## bismuth zinc titanate (space group Cm, no. 8)
r2SCAN+rVV10 results
D_calc: 7.69 g cm⁻³
energy relative to the most stable decomposition products: 41 meV/atom
crystal binding energy relative to isolated atoms: 4.89 eV/atom

## Pt5Cu6 (space group R-3m)
r2SCAN results
D_calc: 15.22 g cm⁻³
energy relative to the most stable decomposition products: 16 meV/atom
crystal binding energy relative to isolated atoms: 4.87 eV/atom
electronic DOS g(E_F): 0.37 per eV per atom

## MgBeSn2P4 (space group I-4, no. 82)
r2SCAN results
D_calc: 3.67 g cm⁻³
energy relative to the most stable decomposition products: 29 meV/atom
crystal binding energy relative to isolated atoms: 3.52 eV/atom

## NiRh2Zn3 (space group P-3m1, no. 164)
r2SCAN+rVV10 results
D_calc: 10.10 g cm⁻³
energy relative to the most stable decomposition products: 0 meV/atom
crystal binding energy relative to isolated atoms: 3.99 eV/atom
electronic DOS g(E_F): 0.40 per eV per atom

## orthorhombic strontium stannate (space group Pnma, no. 62)
r2SCAN results
D_calc: 6.37 g cm⁻³
energy relative to the most stable decomposition products: -38 meV/atom
crystal binding energy relative to isolated atoms: 5.17 eV/atom
measured: density = 6.56 g/cm³ (orthorhombic, powder, X-ray density)

## Ba2PdH4 (space group Pnma)
r2SCAN+rVV10 results
D_calc: 5.51 g cm⁻³
energy relative to the most stable decomposition products: -16 meV/atom
crystal binding energy relative to isolated atoms: 3.25 eV/atom

## ScPd2Ga (space group Fm-3m)
r2SCAN results
D_calc: 8.55 g cm⁻³
energy relative to the most stable decomposition products: -12 meV/atom
crystal binding energy relative to isolated atoms: 4.65 eV/atom
electronic DOS g(E_F): 0.47 per eV per atom

## Sr2LaTa3O11 (space group Immm, no. 71)
r2SCAN results
D_calc: 7.04 g cm⁻³
energy relative to the most stable decomposition products: 24 meV/atom
crystal binding energy relative to isolated atoms: 7.06 eV/atom

## Nb2Te2S (space group P21/m, no. 11)
r2SCAN results
D_calc: 5.83 g cm⁻³
energy relative to the most stable decomposition products: 84 meV/atom
crystal binding energy relative to isolated atoms: 4.81 eV/atom
electronic DOS g(E_F): 0.19 per eV per atom

## ordered SnTe0.25Se0.75 (space group Pm, no. 6)
optB86b-vdW results
D_calc: 6.14 g cm⁻³
energy relative to the most stable decomposition products: 15 meV/atom

## MnGe3S8F48 (space group C2/m, no. 12)
r2SCAN+rVV10 results
D_calc: 2.88 g cm⁻³
energy relative to the most stable decomposition products: 14 meV/atom
crystal binding energy relative to isolated atoms: 3.48 eV/atom

## Sc2ZnAl3Ge4 (space group Pm, no. 6)
r2SCAN results
D_calc: 4.60 g cm⁻³
energy relative to the most stable decomposition products: -1 meV/atom
crystal binding energy relative to isolated atoms: 3.98 eV/atom
electronic DOS g(E_F): 0.24 per eV per atom